formula & system & method & remark & result \\
\hline
Ir(CH$_2$CHCH$_2$)(CO)$_3$* → Ir(CH$_2$CHCH)(CO)$_3$* + H* on Ir(211) precovered with 2.2 CH$_2$CHCH$_2$/nm² & 1.82 nm² cell & RPBE//rev-vdW-DF2 & - & E$_a$,app (from the gas-phase reactant) -0.16 eV \\
reaction Rh(EtCp)(cod)* → Rh(cyclo[C(CHCH3)CHCHCHCH])(cod)* + H* on Rh(211) precovered with 1.1 (EtCp) per nm² & 1.78 nm² cell, cod: 1,5-cyclooctadiene & rev-vdW-DF2 & this method missed its lab check on clean surfaces' barriers & E$_a$,app (from the gas-phase reactant) -1.97 eV; ΔE$_{TS}$ relative to the clean surface (gas-phase reference for both) 0.77 eV \\
dissociation CH$_3$CH(CH$_3$)OH* → CH$_3$CH(CH$_3$)O* + H* on the Mo(110) surface precovered with 1.1 toluene molecules per nm² & 1.75 nm² cell & RPBE//rev-vdW-DF2 & any barrier to entering the layer is left out & E$_a$,app (from the gas-phase reactant) 0.36 eV \\
reaction Si(CH3)3(N(C(CH3)(NCH(CH3)2))(CH(CH3)2))* → Si(CH3)2(N(C(CH3)(NCH(CH3)2))(CH(CH3)2))* + CH3* on Co(0001) & - & RPBE//rev-vdW-DF2 & - & E$_a$,app (from the gas-phase reactant) 3.86 eV \\
reaction SiH3N(CH3)2* → N(CH3)2* + SiH3* on Si-terminated MnP-type RhSi(011) (axes b < a < c) precovered with 20.2 Rh per nm² & 1.58 nm² cell & RPBE//rev-vdW-DF2 & the path may rise further; only an estimate, as no saddle converged; a reactant or product has no intact minimum; further bonds break past the saddle & E$_a$,app (from the gas-phase reactant) 0.24 eV \\
reaction Ru(PhEt)(chd)* → Ru(chd)* + PhEt* on Ru(10-15) precovered with 11.8 H per nm² & 1.69 nm² cell, PhEt: ethylbenzene, chd: 1,3-cyclohexadiene & rev-vdW-DF2 & this method missed its lab check on clean surfaces' barriers; the barrier may be too high, as the path starts above the reactants' lowest state; any barrier to entering the layer is left out & E$_a$,app (from the gas-phase reactant) -3.36 eV \\
reaction Ti(CH3)Cl3* → TiCl3* + CH3* on Al-terminated γ-TiAl(110) precovered with 3.7 CH3CH(CH2)CH3 per nm² & 1.37 nm² cell & optB88-vdW//rev-vdW-DF2 & the same calculation in rev-vdW-DF2 missed its lab check on clean surfaces' barriers; the saddle has no imaginary mode on a rigid slab; the layer rearranges into a higher form than its reference, and a lower one may exist; may include a further rebuilding of the surface; any barrier to entering the layer is left out & E$_a$,app (from the gas-phase reactant) 0.07 eV \\
reaction SiHCl3* → SiCl3* + H* on Si-terminated C54-TiSi2(111) precovered with 3.9 (Cp) per nm² & 1.82 nm² cell & RPBE//rev-vdW-DF2 & the layer has a lower arrangement that the search missed; DFT didn't follow the whole path; the saddle is mainly another motion than the bond's breaking & E$_a$,app (from the gas-phase reactant) 2.51 eV \\
reaction AlH3(N(CH3)3)* → AlH3* + N(CH3)3* on Al-terminated RuAl(100) precovered with 2.5 (EtCp) per nm² & 1.61 nm² cell & optB88-vdW//rev-vdW-DF2 & the same calculation in rev-vdW-DF2 missed its lab check on clean surfaces' barriers; the barrier may be too high, as the path starts above the reactants' lowest state; the layer rearranges into a higher form than its reference, and a lower one may exist; the search may have missed a lower arrangement of the layer; any barrier to entering the layer is left out; only an estimate, as no saddle converged & E$_a$,app (from the gas-phase reactant) -0.90 eV \\
reaction Pt(CH3)3(Cp)* → Pt(CH3)2(Cp)* + CH3* on Si-terminated PtSi(011) (axes b < a < c) precovered with 5.7 I per nm² & 1.58 nm² cell & RPBE//rev-vdW-DF2 & the surface itself rearranges & E$_a$,app (from the gas-phase reactant) 2.46 eV \\
elementary step Cu(acac)2(ads) → Cu(CH$_3$C(O)CHC(CH$_2$)O)(acac)(ads) + H(ads) on the Al-terminated (001) surface of θ-CuAl$_2$ precovered with 2.7 CH$_3$CH(CH$_2$)CH$_3$ per nm² & 1.83 nm² cell, acac: acetylacetonate & rev-vdW-DF2 & this method missed its lab check on clean surfaces' barriers; the surface itself rearranges; the layer rearranges into a higher form than its reference, and a lower one may exist; the search may have missed a lower arrangement of the layer & E$_a$,app (from the gas-phase reactant) -3.44 eV \\
SiHCl$_3$* dissociation into SiCl$_3$* and H* on the Si-terminated (112) surface of tetragonal MoSi$_2$ with 6.5 preadsorbed Br atoms per nm² & 1.24 nm² cell & RPBE//rev-vdW-DF2 & the layer has a lower arrangement that the search missed; the surface itself rearranges; counts from the reactant's rearranged layer; the top may be too high, as its layer is in a higher form than the reactant's & E$_a$,app (from the gas-phase reactant) 2.85 eV \\